Computed values

- AlTiLa3S7 (P63), Sn-for-Al substitution, 1 out of 4: SevenNet-l3i5 (machine-learned potential) substitution energy E_sub 2.79 eV
- HfRuCo2B (P2/m), Ir substituting for Ru, 1 in 6: DFT-r2SCAN substitution energy E_sub -0.15 eV
- IrBiSe (P213), Sn substituting for Bi, 1 in 8: DFT (LDA) (remark: doubtful) substitution energy E_sub -0.10 eV
- Ta2BaKO6 (I4/mmm), C-for-O substitution, 1 out of 18: DFT-PBEsol substitution energy E_sub 6.51 eV